Simulation summary

According to DFT-r2SCAN, O_i at the a-SiO₂/a-InGaZnO₄ interface (model no. 2) (5.1 Å into the amorphous SiO2 from interface 1, bonded to 2 Si at charge 0) (remark: one site in one model; shallow levels aren't counted; the defect moves or rebonds away from this site) has a stable charge state q for any EF in the a-InGaZnO₄ gap of 0.00 e.